DFT results

Task: estimate the r2SCANh result for Sr3Nb2O8 (R-3m, #166) (remark: the crystal is unstable).
Answer: energy given off on taking up solid Si 2.62 eV per Si atom

Q: What does r2SCANh give for LaNbO4 (P2_1/c, #14) (remark: the crystal is unstable)?
A: The energy given off on taking up solid Si is 2.48 eV per Si atom.